Simulation summary

Rh (Fm-3m), cleavage through a sheet of interstitial F in the (111) plane, 4.0 F per nm² or 1 per 4 primitive cells of the plane, neutral cell, cut between atomic planes 2.19 Å apart by r2SCAN (remark: r2SCAN probably overstates the clean faces' magnetism) => cohesive stress at a rigid separation of 2.2 Å 2.07 GPa
F1 Li1 (Fm3̄m, No. 225), brittle cleavage parallel to the (110) crystallographic plane, separated between two adjacent mixed Li–F layers, originally 1.41 Å apart by r2SCAN => cohesive stress at a rigid separation of 2.6 Å 1.36 GPa, cohesive stress at a rigid separation of 3.6 Å 0.38 GPa